Computed values

Calculations on the O atom (of those within 4 Å) whose 1s level changes most at interstitial H (charge -1) in a-InGaZnO (In:Ga:Zn = 3:1:1) with r2SCAN ΔSCF (remark: not checked against measurements; a learned potential made the glass; without the cell's charged background, about 0.2 eV higher per unit of positive charge; some sites aren't minima in HSE06; some sites include a lasting rearrangement of the glass; most sites probably have a lower form) yield an avg. ΔBE(O 1s) (32 sites, vs. mean O BE of the defect-free film) of -0.44 eV, a lowest O 1s core-level shift among 32 sites, relative to the mean O 1s binding energy of the defect-free film of -1.15 eV, a XPS binding-energy shift of O 1s from the oxygen average in the defect-free film (highest value among 32 sites) of 0.71 eV, a relative O 1s binding energy (O mean in the defect-free film set to zero), mean across the 3 sites with 2 In + 1 Ga coordination of -0.34 eV, a relative O 1s binding energy (O mean in the defect-free film set to zero), mean across the 4 sites with 2 In + 1 Zn coordination of -0.82 eV and a relative O 1s binding energy (O mean in the defect-free film set to zero), mean across the 3 sites with 3 In + 1 Zn coordination of -0.59 eV. With r2SCAN ΔSCF, we obtain for an O atom (neighbours Zn at 1.98 Å (which has 4 O), Zn at 2.00 Å (4 O), Zn at 2.11 Å (2 O), In at 2.11 Å (5 O); H at 2.30 Å; 2.3 Å from the defect) at an O vacancy with one H 2.3 Å away (charge -1; as H on metal; the missing O was bonded to 1 In and 4 Zn; the metals nearest to the vacant site are Zn at 1.5 Å, Zn at 1.7 Å, Zn at 2.0 Å, Zn at 2.4 Å and In at 2.4 Å) in amorphous In-Zn-O with In:Zn = 1:5 (remark: not checked against measurements; a learned potential made the glass; it may ionize in a larger cell; metals trap two of the electrons, and in HSE06 such forms are almost never as stable as charge +1; without the cell's charged background, about 0.2 eV higher per unit of positive charge) an O 1s XPS binding energy shift vs. the mean over O atoms in the defect-free film of 0.20 eV. With LAK ΔSCF on r2SCAN geometries, we obtain for an O atom (of a hydroxyl; neighbours Ga at 1.86 Å (which has 4 O), Ga at 1.89 Å (4 O); H at 1.001 Å; 1.0 Å from the defect) at an O vacancy holding two H (charge +2; as one H on metal and a hydroxyl; the missing O was bonded to 3 Ga; nearest metals Ga at 1.6 Å, Ga at 2.6 Å, Ga at 3.0 Å, Ga at 3.3 Å and Ga at 3.3 Å) in amorphous Ga-Zn-O with Ga:Zn = 5:1 (remark: a learned potential made the glass; without the cell's charged background, about 0.2 eV higher per unit of positive charge) an O 1s XPS binding energy shift vs. the mean over O atoms in the defect-free film of 1.76 eV. With LAK ΔSCF on r2SCAN geometries, we obtain for an O atom (neighbours Ga at 1.85 Å (which has 3 O), Ga at 1.86 Å (4 O), Ga at 1.97 Å (5 O); 2.76 Å from the defect) at interstitial H (charge -1; as H on metal; nearest metals Ga at 1.6 Å, In at 2.3 Å, Ga at 3.0 Å, In at 3.1 Å and Ga at 3.2 Å) in amorphous In-Ga oxide (In:Ga = 1:5) (remark: not checked against measurements; a learned potential made the glass; usually not the lowest form at this charge; without the cell's charged background, about 0.2 eV higher per unit of positive charge) an O 1s XPS binding energy shift vs. the mean over O atoms in the defect-free film of 0.19 eV. Calculations on an O atom (neighbours In at 2.14 Å (which has 5 O), In at 2.24 Å (6 O), In at 2.26 Å (5 O), In at 2.30 Å (6 O)) in a-InGaZnO (In:Ga:Zn = 2:1:3) (pristine, quenched model 4) with HSE06 ΔSCF on r2SCAN geometries (remark: not checked against measurements; a learned potential made the glass) yield an O 1s XPS binding energy shift vs. the mean over O atoms in the defect-free film of -0.05 eV. With PBEsol ΔSCF on HSE06 geometries, we obtain for an O atom (bonded to 1 H at 0.97 Å, 1 Zn at 2.01 Å and 1 Sn at 2.02 Å; bonded to the added H and Sn; 1.5 Å into the amorphous InGa3Zn2O8 from the interface) at Sn on Ga's site with added H (charge +2; 0.6 Å into the amorphous InGa3Zn2O8 from the interface) in a stack of amorphous Al<sub>2</sub>O<sub>3</sub> film on amorphous InGa<sub>3</sub>Zn<sub>2</sub>O<sub>8</sub> (remark: atoms' shifts narrowly missed their lab check; one small model of the interface; includes a wider rearrangement of the stack; an unsure alignment) an E<sub>B</sub> − ⟨E<sub>B</sub>⟩ for O 1s (average taken inside the amorphous InGa<sub>3</sub>Zn<sub>2</sub>O<sub>8</sub> without the defect) of 0.93 eV, a ΔE<sub>init</sub>(O 1s) relative to the mean binding energy inside defect-free a-InGa<sub>3</sub>Zn<sub>2</sub>O<sub>8</sub> of 0.25 eV and a screening contribution to the O 1s binding-energy shift with respect to the average inside the a-InGa<sub>3</sub>Zn<sub>2</sub>O<sub>8</sub> without the defect of 0.68 eV. With LAK ΔSCF on r2SCAN geometries, we obtain for the O atom (of those within 4 Å) whose 1s level changes most at an O vacancy (charge 0) in amorphous In-Ga-Zn oxide (In:Ga:Zn = 4:1:1) (remark: not checked against measurements; a learned potential made the glass; some sites may ionize in a larger cell; some sites aren't minima in HSE06; some sites include a lasting rearrangement of the glass) an avg. ΔBE(O 1s) (25 sites, vs. mean O BE of the defect-free film) of 0.08 eV, a lowest O 1s core-level shift among 25 sites, relative to the mean O 1s binding energy of the defect-free film of -0.82 eV, a XPS binding-energy shift of O 1s from the oxygen average in the defect-free film (highest value among 25 sites) of 1.25 eV, an O 1s ΔBE spread (1σ over 25 sites) of 0.50 eV, a relative O 1s binding energy (O mean in the defect-free film set to zero), mean across the 4 sites with 2 In + 1 Ga coordination of 0.25 eV and a relative O 1s binding energy (O mean in the defect-free film set to zero), mean across the 3 sites with 2 In + 1 Zn coordination of -0.47 eV. With HSE06 ΔSCF on r2SCAN geometries, we obtain for a hydroxyl's O at interstitial H (charge +1) in amorphous Ga-Zn-O with Ga:Zn = 2:1 (remark: a learned potential made the glass; without the cell's charged background, about 0.2 eV higher per unit of positive charge; some sites include a lasting rearrangement of the glass) an avg. ΔBE(O 1s) (32 sites, vs. mean O BE of the defect-free film) of 1.29 eV, a lowest O 1s core-level shift among 32 sites, relative to the mean O 1s binding energy of the defect-free film of 0.38 eV, a XPS binding-energy shift of O 1s from the oxygen average in the defect-free film (highest value among 32 sites) of 2.45 eV, a mean O 1s core-level binding-energy shift over the 12 sites bonded to 2 Ga (relative to the O mean in the defect-free film) of 1.33 eV, a relative O 1s binding energy (O mean in the defect-free film set to zero), mean across the 10 sites with 1 Ga + 1 Zn coordination of 1.02 eV and a relative O 1s binding energy (O mean in the defect-free film set to zero), mean across the 8 sites with 1 Ga + 2 Zn coordination of 1.66 eV.